At the HSE06@PBE level, Pb2Sn4SSe5 [Cm] (-1% uniaxial strain along [001]) (remark: doubtful: the step to a band edge, which was taken from another method's bands, may not hold here) shows a theoretical energy gap of 0.27 eV.
According to HSE06@PBE, rhombohedral Li2TaNbO6 (lithium tantalum niobium oxide) [R-3] (+3% strain applied along the [11-20] axis) has a theoretical energy gap of 4.65 eV.
At the PBE0@PBE level, monoclinic Mo4STe7 [Pm] (strained +3.6% in shear between [100] and [001]) shows a theoretical energy gap of 1.61 eV.
According to HSE06, rhombohedral Mg5Zn3O8 (magnesium zinc oxide) [R3m] has a theoretical energy gap of 4.24 eV.
According to PBE, hexagonal WHfS4 (tungsten hafnium sulfide) [P-6m2] (ε_biax = -0.8% in the (0001) plane) has a theoretical energy gap of 0.00 eV.
At the RPBE level, orthorhombic Ta-W compound Ta2W3 [Fmmm] shows a theoretical energy gap of 0.00 eV.
At the GW (G0W0 from PBE) level, tetragonal PbTiO3 [P4mm] (ε_biax = +0.8% in the (001) plane) shows a theoretical energy gap of 3.39 eV.
At the r²SCAN level, trigonal GeSi9C2 [P3m1] (ε_biax = +0.75% in the (0001) plane) shows a theoretical energy gap of 0.00 eV.
At the PBEsol level, monoclinic CdMnPI [Cm] (ε_biax = -2% in the (001) plane) shows a theoretical energy gap of 0.00 eV.
At the HSE06@PBE level, tetragonal BaPbHf2O6 (barium lead hafnium oxide) [P4/mmm] (ε_biax = -1.5% in the (001) plane) shows a theoretical energy gap of 4.86 eV.
At the HSE06@PBE level, orthorhombic W2MoO9 (tungsten molybdenum oxide) [Cmmm] (ε = -2.25% along [010], all other strain components zero) shows a theoretical energy gap of 1.88 eV.
According to HSEsol, tetragonal Ba2ScNbO6 (barium scandium niobium oxide) [P4/mmm] (under 7.5 GPa pressure) has a theoretical energy gap of 1.72 eV.